DFT results

## ZnSnN2 (Pca21)
DFT (PBEsol) results
remark: doubtful: it includes the strain energy of another functional's geometry
energy per atom referenced to the Pna21 atomic arrangement: 74.09 meV atom⁻¹

## LiGaS2 (P21)
DFT (PBE) results
remark: doubtful: it includes the strain energy of another functional's geometry
energy per atom referenced to the Pna21 atomic arrangement: 45.75 meV atom⁻¹